1. infinite-layer SrCuO2 (space group P4/mmm): HISS calculated band gap 0.00 eV; vs measured: SrCuO2 (phase not stated): optical gap = 1.8 eV (charge-transfer gap)
2. Cs3MoO3H3 (space group R3): GGA-PBEsol mean electron mass 1.08 m_e
3. Ag4Cu3Al (space group I4/mmm), +2.4% uniaxial strain along [001]: LDA calculated band gap 0.00 eV
4. Mg5Ag6Cd (space group Immm): GGA-PBEsol (remark: without LO-TO splitting) top optical phonon 257 cm-1